First-principles data

BiAlPAs (Pmm2) (on the lattice of InAlPAs) was studied in DFT-PBE, where its mean distance to the closest neighbouring atom equals 2.426 angstrom and its avg. NN distance at the Bi site (4 neighbors) equals 2.726 angstrom. CoNi4Si10 (C2/m, monoclinic) (+1% biaxial strain in (001), no Poisson relaxation) was studied in DFT-PBEsol, where its mean distance to the closest neighbouring atom equals 2.322 angstrom, its smallest first-neighbour distance of nickel equals 2.326 angstrom and its distance from nickel to the furthest atom in its first coordination sphere equals 2.365 angstrom. Within DFT-PBEsol, a freestanding sheet of CdGeI6 (biaxial strain ε∥ = +0.8%) is found to have a mean distance to the closest neighbouring atom of 2.780 angstrom, a thickness between the outermost atoms of 3.263 angstrom, a smallest first-neighbour distance of iodine of 2.757 angstrom and a distance from iodine to the furthest atom in its first coordination sphere of 2.948 angstrom. Within DFT-PBE, FeSe (P63/mmc) (on the lattice of FeS) is found to have a mean distance to the closest neighbouring atom of 2.308 angstrom and an avg. NN distance at the Se site (6 neighbors) of 2.308 angstrom.